Simulation summary

## B2 HfPt
r²SCAN results
plasma frequency: 7.00 eV
rms Fermi velocity: 6.98 ×10⁵ m/s
resistivity times mean free path: 7.11 ×10⁻¹⁶ Ω m²

## HfIr2Pd [P4/mmm]
r²SCAN results
plasma frequency: 5.48 eV
rms Fermi velocity: 5.64 ×10⁵ m/s
resistivity times mean free path: 9.74 ×10⁻¹⁶ Ω m²
lowest plasma frequency: 4.81 eV
highest plasma frequency: 5.79 eV
resistivity times mean free path along best axis: 8.88 ×10⁻¹⁶ Ω m²